Calculated properties

intermetallic ScNiGa in #62 was studied in r2SCAN, where its elongation of the equilibrium crystal habit equals 1.06, its equilibrium morphology flatness equals 1.191, its Wulff area ratio A_{hkl}/A_total for the dominant form equals 32 %, its Wulff-averaged surface energy equals 1.53 J m⁻², its formation energy of a 5 nm nanoparticle equals -0.491 eV atom⁻¹ and its ECS sphericity equals 0.94.
Within r2SCAN, Ti4Fe2As3 in Amm2 is found to have an elongation of the equilibrium crystal habit of 1.02, an equilibrium morphology flatness of 1.11, a Wulff-averaged surface energy of 1.571 J m⁻², a formation energy of a 5 nm nanoparticle of -0.574 eV atom⁻¹ and an ECS sphericity of 0.95.
Within r2SCAN+rVV10, scandium magnesium oxide (Sc2MgO) in #166 is found to have an elongation of the equilibrium crystal habit of 1.1, an equilibrium morphology flatness of 1, a Wulff area ratio A_{hkl}/A_total for the dominant form of 45 %, a Wulff-averaged surface energy of 1.27 J m⁻², a formation energy of a 5 nm nanoparticle of -1.435 eV atom⁻¹ and an ECS sphericity of 0.94.
intermetallic SrCu4Zn8 in #139 was studied in r2SCAN+rVV10, where its elongation of the equilibrium crystal habit equals 1, its equilibrium morphology flatness equals 1.008, its Wulff area ratio A_{hkl}/A_total for the dominant form equals 27 %, its Wulff-averaged surface energy equals 1.28 J m⁻², its formation energy of a 5 nm nanoparticle equals 0.007 eV atom⁻¹ and its ECS sphericity equals 0.97.